α-Sr3P2O8 in R-3m / r2SCAN / heat of formation -3.2 eV per atom [observed: formation enthalpy -987.3 kcal/mol (298 K)]
zeta′-Au₅Sn, bismuth on the tin site (BiSn), 1 of 4 replaced / r2SCAN / D(E) averaged from about 0.4 eV below to about 0.4 eV above EF 0.283 states/eV per atom
HfZrBi in No. 62, lead on the bismuth site (PbBi), 1 of 8 replaced / r2SCAN / substitutional energy 0.4 eV
HfRhAs, (101̄0) thin film, roughly 11 angstroms thick, using the ordered phase's crystallographic axes, outermost hafnium atoms replaced by chromium / PBEsol / D(E) averaged from about 0.2 eV below to about 0.2 eV above EF 0.662 states/eV per atom / spin polarization near the Fermi level -1.90 % / maximum site-projected spin moment 3.187 Bohr magnetons